1. PbZn₂PI₃ in Pm: HSE06 with spin-orbit coupling overall proportion of VBM spin polarization along one axis from HSE06 94 %, valley splitting at the valence band maximum (HSE06) 0.000 meV